Calculated properties

Crystal  Space group  Case  Theory  Remark  Result
Y₂FeC₂  C2/m  (001) in-plane biaxial strain of -1.5%  r²SCAN  -  near-Fermi-level density of states (DOS, window half-width ≈ 0.2 eV) 0.550 states/eV per atom; spin polarisation of the electronic states near the Fermi level -14.11 %; maximum spin magnetic moment on a single atom 1.388 μB
CoCuSn₃  P6₃mc  -  SCAN+rVV10  -  near-Fermi-level density of states (DOS, window half-width ≈ 0.2 eV) 0.372 states/eV per atom
Pd2GeSi  Pmc21  -  WC  -  near-Fermi-level density of states (DOS, window half-width ≈ 0.2 eV) 0.290 states/eV per atom
Pb₃HgTe₄  P4/mmm  -  vdW-DF-cx  doubtful: the average over energy may be far from the value at the Fermi level itself, and can even change the other way  near-Fermi-level density of states (DOS, window half-width ≈ 0.2 eV) 0.343 states/eV per atom
Ge2Si2C  Imm2  at 4 GPa  r²SCAN+rVV10  -  near-Fermi-level density of states (DOS, window half-width ≈ 0.2 eV) 0.071 states/eV per atom
Mo₂CrTiN₄  P3̄m1  -  optB88-vdW  -  near-Fermi-level density of states (DOS, window half-width ≈ 0.2 eV) 0.470 states/eV per atom
NiPd₂In₃  P3m1  -  PBEsol  -  near-Fermi-level density of states (DOS, window half-width ≈ 0.2 eV) 0.516 states/eV per atom
CaRh₃Ge₂  P6/mmm  -3% [0001] uniaxial strain  OFR2  doubtful: the k-mesh, or the interpolation on it, may be too coarse  near-Fermi-level density of states (DOS, window half-width ≈ 0.2 eV) 0.311 states/eV per atom